When wurtzite-structure ZnO with 12.5% cation-site occupancy by scandium and 6.25% charge-compensating metal-site vacancies (stress-free, one quasi-random Zn39Sc6O48 cell, uniform polarization reversal through the layered hexagonal structure) is calculated with r2SCAN+rVV10, the spontaneous polarization (half the charge switched along c) is 68.0 μC/cm², the mean travel of the anions relative to the cations is 0.998 Å and the effective charge of an anion over its travel is -2.01 e.

We ran harmonic transition-state theory on RPBE//rev-vdW-DF2 on the reaction Cu(Cp)* + H* → Cu* + CpH* on Al/Cu-terminated η2-CuAl(001) (axes b < c < a) (remark: the saddle is only one stage's, and another may be higher; DFT didn't follow the whole path) and found that its log10 of the forward rate constant in s⁻¹ (200 °C, per site at unit coverages) is -4.0, its log10 of the forward rate constant in s⁻¹ (300 °C, per site at unit coverages) is -1.4, its log10 of the forward rate constant in s⁻¹ (400 °C, per site at unit coverages) is 0.5 and its log10 of the backward rate constant in s⁻¹ (300 °C, per site at unit coverages) is 2.2.

When a nearest-neighbor C_O–Mg_Hf pair in HfZrO4 (space group Pc, No. 7) (polar orthorhombic phase, Hf and Zr in alternate (001) planes, charge -2, on the O site with 2 Hf at 2.04 to 2.14 Å and 1 Zr at 2.17 Å) is calculated with r2SCAN (remark: such values missed their lab check), the initial-state O 1s binding-energy shift from the perfect crystal (one atom 3.2 Å from the defect's centre) is -0.41 eV, the initial-state O 1s binding-energy shift from the perfect crystal (one atom 3.5 Å from the defect's centre) is -0.44 eV, the initial-state O 1s binding-energy shift from the perfect crystal (one atom 3.6 Å from the defect's centre) is -0.24 eV and the initial-state O 1s binding-energy shift from the perfect crystal (one atom 3.8 Å from the defect's centre) is 0.03 eV.

When a Si atom (in Cl5Si2; bonded to 2 Cl and Si, and to O of the surface) of the adsorbed product of the step O-H* + Si2Cl6 → O-Si(SiCl3)Cl2* + HCl (SiCl3 = trichlorosilyl) on Si0.5Ge0.5(100) passivated with OH on the Si end and H on the Ge end of every dimer, switching sides from one dimer to the next in the row (coverage 0.82 per nm²) is calculated with r2SCAN ΔSCF on r2SCAN+rVV10 geometries (remark: not checked against measurements; one random arrangement of the alloy; the product may have lower forms), the core-level Si 2p3/2 binding-energy shift (relative to Si bonded to 3 Cl and Si in gaseous Si2Cl6) is -1.86 eV, the initial-state part of the Si 2p3/2 shift (relative to Si bonded to 3 Cl and Si in gaseous Si2Cl6) is -0.69 eV and the final-state (screening) part of the Si 2p3/2 shift (relative to Si bonded to 3 Cl and Si in gaseous Si2Cl6) is -1.17 eV.

When the ligand transfer F* + TiCl4 → Cl* + TiFCl3, which hands Cl to a top Ga atom (originally bonded to 3 F and 2 O; already with 2 Cl in place of as many F) on fluorinated β-Ga2O3(010), with 11.6 F per nm² (1.37 nm² cell) is calculated with ωB97M-V//r2SCAN+rVV10 (remark: r2SCAN+rVV10 missed its lab check on barriers; no saddle was found; the ligand ends on another atom; the surface is metastable, as it has a lower form), the activation barrier (from the adsorbed state) is 0.74 eV.

When the reaction O-Sb(NMe2)2* + H2O → O-Sb(NMe2)(OH)* + HNMe2 (co-reactant's ligand exchange; following O-H* + Sb(NMe2)3 → O-Sb(NMe2)2* + HNMe2; the grafted Sb is bonded to one O of the surface) on hydroxylated (101) surface of α-cristobalite SiO2, 4.9 OH nm⁻², all single silanols (1.63 nm² cell) is calculated with rev-vdW-DF2//r2SCAN+rVV10 (remark: r2SCAN+rVV10 missed its lab check on barriers; a higher saddle may lie on the way; other bonds change too; the saddle covers only a later part of the step), the overall barrier (largest rise from any state to a later one, desorption included) is 0.42 eV.

When a Zn atom (bonded to 5 O; 3.86 Å from the defect) at an O vacancy with one H 2.5 Å away (charge -1; as H on metal; the missing O was bonded to 1 In and 3 Zn; the metals nearest to the vacant site are Zn at 1.5 Å, Zn at 1.7 Å, In at 2.1 Å, Zn at 2.1 Å and Zn at 3.1 Å) in amorphous In-Zn-O with In:Zn = 1:3 is calculated with LAK on r2SCAN geometries (remark: such values missed their lab check; a learned potential made the glass; it may ionize in a larger cell; metals trap two of the electrons, and in HSE06 such forms are almost never as stable as charge +1; the sign means little, as η is near 1), the quadrupole coupling C_Q of ⁶⁷Zn is 12.3 MHz.

When interstitial H near the interface of amorphous SiO2 on β-Ga2O3(-201) (0.1 Å into the β-Ga2O3 from interface 2, bonded to 1 O at charge +1, bonded to 1 Ga at charge -1, Fermi level at the VBM of β-Ga2O3, against H2 molecules) is calculated with r2SCAN (remark: one site in one model; the H stays a proton, with its electrons on the stack's own atoms; not checked against measurements), the formation energy (charge 0) is 1.14 eV.

When S on O's site in α-Al2O3 (space group R-3c) (charge +4, S relaxed off the site, like an interstitial beside a vacancy, no free-carrier scattering, 1e20 defects/cm³, averaged over directions) is calculated with r2SCAN + T-matrix and Boltzmann transport (remark: this method missed its lab check on dopants that give free carriers; the defect's scattering is probably a little low), the lattice thermal conductivity at 300 K (free paths limited by boundaries to 20 nm) is 9.22 W/(m K), the lattice thermal conductivity at 300 K (free paths limited by boundaries to 100 nm) is 13.6 W/(m K) and the lattice thermal conductivity at 300 K (free paths limited by boundaries to 1000 nm) is 19.6 W/(m K).

When the reaction SnH3* + H* → SnH2* + H2(g) (elimination from an adsorbed fragment; the group's H leaves with the other site's H) at the two atoms of one dimer (Si-SnH3 and Si-H) on otherwise H-terminated Si(001)-(2×1) (2.36 nm² cell) is calculated with RPBE//r2SCAN+rVV10 (remark: not checked against measurements; the path's product lies well above the lowest), the reaction energy (to the separated products) is 1.87 eV.

We ran LDA on r2SCAN+rVV10 geometries on a tetragonal P4mm BaTiO3(001) slab between two VN(001) contacts held at the same potential (16 cation planes thick, ending in TiO2 below and BaO above, rock-salt VN strained to fit the film, abrupt single-domain model, polarized toward the top interface) (remark: the same calculation in HSE06 missed its lab check; carriers spilled into the film in r2SCAN+rVV10, so barriers and fields reflect a pinned band edge, not the interface) and found that its electron barrier (interface that the polarization points away from) is -0.18 eV, its electron barrier (interface that the polarization points toward) is -0.08 eV, its hole barrier (interface that the polarization points away from) is 1.95 eV and its hole barrier (interface that the polarization points toward) is 1.86 eV.

We ran ωB97M-V/C-PCM//B3LYP-D4 on aqueous Si-N scission with F⁻ as the etching species (SiF3-NHSi(CH3)3 cluster for SiCN) (3 further explicit waters, etchant at 1 mol/L, associative path) (remark: this method missed its lab check) and found that its Gibbs energy of the third intermediate relative to the separated reactants (adduct, 25 °C) is -48.1 kJ/mol, its Gibbs energy of the fourth transition state relative to the separated reactants (Si-N breaks, 25 °C) is -24.0 kJ/mol and its Gibbs energy of the product complex relative to the separated reactants (25 °C) is -48.0 kJ/mol.